Computed values

formula	symmetry	method	remark	formation energy [eV per atom]
Ba2ScNaO4	P4/mmm, No. 123	DFT-LDA	-	-2.87
K2NaI2Br	Immm, No. 71	rev-vdW-DF2	doubtful: it includes the strain energy of another functional's geometry	-1.73